Simulation summary

LaRuRhAs2 in I-4m2 by DFT-HSE06 => C33 104.2 GPa, C44 35.63 GPa, Hill-averaged Poisson ratio 0.292, polycrystalline longitudinal sound velocity 4.566 km s⁻¹, polycrystalline transverse sound velocity 2.473 km s⁻¹, ΘD (elastic) 308.5 K
Mg2Cd4Se5Te in P3m1 by DFT-r2SCAN => formation energy per atom -0.94 eV/atom
TiTaCu in P4/nmm by DFT-r2SCAN => ρλ figure of merit for c-axis transport 19.34 10⁻¹⁶ Ω m²
CdIn2PbO6 in R3 by DFT-r2SCAN (remark: without LO-TO splitting) => highest-frequency Γ mode without LO–TO splitting 596 cm^-1